Calculated properties

PBEsol ΔSCF on HSE06 geometries gives a Si atom (bonded to 1 F at 1.61 Å and 3 Si at 2.34 to 2.42 Å; bonded to the added F; 0.7 Å into the Si from the interface) at a Si dangling bond (backed by three Si, a model of the Pb1 centre) with added F (charge 0; at the interface) in a stack of SiO2 on Si(001) (remark: atoms' shifts narrowly missed their lab check; one small model of the interface; the frozen core made Si's shifts 12% too large in test molecules) a Si 2p XPS chemical shift from the mean binding energy inside the defect-free silicon of 1.10 eV, an initial-state (IS) core-level shift ΔEIS of Si 2p, with the mean binding energy inside the defect-free silicon taken as zero of 0.65 eV and a Si 2p final-state shift, referenced to the mean peak position in the interior of the pristine Si of 0.45 eV. HSE06 ΔSCF predicts that a Si atom (bonded to 1 Cl at 2.14 Å and 3 Si at 2.31 to 2.41 Å; bonded to the added Cl; 1.0 Å into the Si from the interface) at a Si dangling bond (backed by three Si) with added Cl (charge 0; at the interface) in a stack of HfO₂ on (001)-oriented Si (remark: atoms' shifts narrowly missed their lab check; one small model of the interface; the frozen core made Si's shifts 12% too large in test molecules) has a Si 2p binding energy shift with respect to the same atom without the defect of 0.45 eV.